Q: What does DFT-HSE06 give for ordered BeCd₀.₅Zn₀.₅Se₂ [R3m]?
A: The theoretical band gap is 2.48 eV.

Task: estimate the DFT-PBEsol result for Mg2BeP2 [P3m1] (remark: doubtful: two programs disagree under PBEsol).
Answer: elastic constant C33 63.88 GPa